Calculated properties

When the neutral tellurium self-interstitial in orthorhombic CdZnSeTe [I2₁2₁2₁] (32-atom cell) is calculated with hybrid DFT (HSE06), the theoretical largest gap near EF is 1.001 eV and the theoretical gap between the highest occupied and lowest unoccupied levels is 1.001 eV. We ran hybrid DFT (HSE06) on an antimony atom occupying a scandium lattice site in scheelite-type scandium vanadate (1 in 4) and found that its ΔE_sub is 7.09 eV. We ran DFT (r2SCAN) on monoclinic In₃Al₂P₃Sb₂(010) [Cm] (8.4 Å film) and found that its ionization potential is 5.37 eV. We ran SevenNet-0 (machine-learned potential) on cubic Cr₂FeAl intermetallic [F4̄3m] and found that its min. optical phonon freq. at Γ (imag. as negative) is 124.2 cm^-1. We ran DFT-LDA on a nanosheet of rhombohedral indium bismuth selenide InBi₂Se₄ [R3̄m] (1 layer) (remark: doubtful: it includes the strain energy of another functional's geometry) and found that its ΔEf is -0.30 eV/atom. When the (10-10) surface of Ca2RhZn3 [P63/mmc] (4.6 Å film) is calculated with DFT (PBEsol), the work function φ is 2.60 eV. When monoclinic hafnium zirconium tin sulfide Hf₂ZrSnS₈ [C2/m] is calculated with rev-vdW-DF2, the mean atomic volume is 22.9 Å³ per atom. When a neutral hafnium-on-iridium antisite defect (site 2 of 2) in orthorhombic HfMnIr₂ intermetallic [Pmmm] (32-atom cell) is calculated with PBEsol+DMFT, the largest paramagnetic-state d-shell local moment at long times is 3.570 μ_B and the largest instantaneous d-shell magnetic moment is 3.729 μ_B. When a germanium atom occupying a gallium lattice site (site 1 of 2) in tetragonal silver gallium selenide AgGa₂Se₄ [I4̄] (1 in 10) is calculated with DFT-LDA (remark: doubtful: it includes the strain energy of another functional's geometry), the ΔE_sub is 0.19 eV. We ran DFT (r2SCAN) on monoclinic ZrMo₃C₂N₂ [C2/m] and found that its theoretical band gap is 0.00 eV. We ran r2SCAN+SOC on tetragonal ordered InP₀.₂As₀.₈(100) [I4/mmm] (6.0 Å film) (remark: doubtful: it includes the strain energy of another functional's geometry) and found that its surface formation energy is 0.73 J/m^2. We ran SCAN+rVV10 on the (100) surface of Sc2Cu2In [P4/mbm] (14.3 Å film) and found that its work function φ is 3.53 eV.